Simulation summary

HSE gives hexagonal Zr6PdSe2 [P-62m] a theoretical band gap of 0.00 eV.
GGA-PBEsol predicts that monoclinic MgMnBi2S4Cl2 [C2/m] (remark: not the ground state) has a hole mass (harmonic mean over directions) of 0.729 m_e, a shear modulus (Hill average) of 25.24 GPa, a Young's modulus (Hill average) of 63.66 GPa, a largest spin moment on one atom of 4.199 μB, a Poisson's ratio (Hill average) of 0.261 and a longitudinal speed of sound in a polycrystal of 3.838 km/s.
When ZnS (P63mc) is measured, the band gap is 3.85 eV (4H). DSH gives 4H-zinc sulfide a theoretical widest gap near the Fermi level of 4.076 eV and a theoretical gap between filled and empty levels of 4.076 eV.
optB88-vdW predicts that a (100)-oriented surface of tetragonal Rb2CaCl2I2 [I4/mmm] (8.0 Å slab) (remark: doubtful: it includes the strain energy of another functional's geometry) has a surface energy of 0.32 J/m2.
AM05 predicts that a (100) film of WAgCu (about 11 Å thick, with Au for the outermost Ag) has a theoretical band gap of 0.00 eV.
optB86b-vdW gives a mercury substitutional on zinc (Hg_Zn) (next to 12 Zn) in cubic VZn7 [Fm-3m] (on 1 of 28 sublattice sites) a density of states within about 0.4 eV of the Fermi level of 0.478 states/eV per atom, a spin polarisation near the Fermi level of -3.61 %, a net spin moment of the cell of 1.022 μB and a largest spin moment on one atom of 0.523 μB.
r²SCAN gives neutral rhodium on the magnesium site (Rh_Mg) in tetragonal MgRh2Al [P4/mmm] (32-atom host supercell) a mean outward shift of the defect site's first shell of neighbours of -0.019 Å and a largest shift of a host atom of 0.028 Å.
GGA-PBEsol gives a (001)-oriented surface of tetragonal ordered Cs0.2Rb0.8Br [I4/mmm] (17.3 Å slab) a theoretical smallest direct gap of 4.225 eV.
rMS-RPBEl predicts that rhombohedral CoNi5Al9 [R3] (remark: doubtful: it includes the strain energy of another functional's geometry) has a formation energy of -0.59 eV/atom.
GGA-PBEsol gives a (010)-oriented surface of orthorhombic FrZnI3 [Cmc21] (14.7 Å slab) a theoretical band gap of 3.01 eV.
N12 predicts that a (101)-oriented surface of tetragonal Hf5NbFe4 [P4/mmm] (12.2 Å slab) (remark: doubtful) has a density of states within about 0.2 eV of the Fermi level of 0.842 states/eV per atom.
r²SCAN gives the (100) surface of Rh2PdSi2 [P4/mbm] (13.8 Å film) a work function of 4.78 eV.
r²SCAN predicts that rhombohedral Be3ZnTe3S [R3m] has a bulk modulus of 64 GPa.
LAK gives cubic Rb2LiInF6 [Fm-3m] a theoretical widest gap near the Fermi level of 6.626 eV and a theoretical gap between filled and empty levels of 6.626 eV.
PET-OMat-S (machine-learned potential) predicts that Zr2Ni2Au [P4/mbm] has a formation energy of -0.58 eV/atom.
HSE predicts that tetragonal HfTaGe [I4/mmm] has a theoretical band gap of 0.00 eV.
HSE gives Y substituting for Ca in Ca2B2SiO7 [P-421m] (1 in 8) a lattice constant a of 7.105 Å, a lattice constant c of 4.853 Å, a mean distance from the doped site to its 8 nearest neighbours of 2.468 Å and a change in volume per atom of 0.986 %.
LDA predicts that Re substituting for Mg in Mg2VO4 [Fd-3m] (1 in 8) (remark: doubtful) has a density of states within about 0.4 eV of the Fermi level of 0.401 states/eV per atom, a spin polarisation near the Fermi level of 72.12 %, a net spin moment of the cell of 3.014 μB and a largest spin moment on one atom of 0.929 μB.
r²SCAN predicts that monoclinic K2HgSeTe [P21/m] has a mean electron effective mass of 0.21 m_e.
HSE gives a (100)-oriented film of BaAg2GaGe (≈9-Å-thick layer, indices in the ordered crystal's lattice basis) a work function of 3.58 eV.
BEEF-vdW predicts that the (110) surface of AgCu2 [I4/mmm] (9.6 Å film) has a work function of 4.53 eV.
GGA-PBEsol predicts that a (110)-oriented surface of cubic Ba2ZnSn [Fm-3m] (8.7 Å slab) has a mean distance to the nearest neighbour of 3.477 Å, a distance between the film's outermost nuclei of 5.743 Å and a shortest distance between two atoms of 3.409 Å.
GGA-PBEsol gives a (010)-oriented surface of monoclinic TaNbMoP3 [Cm] (4.9 Å slab) a surface energy of 2.52 J/m2.
LDA gives a chlorine substitutional on selenium (Cl_Se) in tetragonal MgAl2Se4 [I-42m] (on 1 of 20 sublattice sites) (remark: doubtful: it includes the strain energy of another functional's geometry) a substitution energy of 0.76 eV.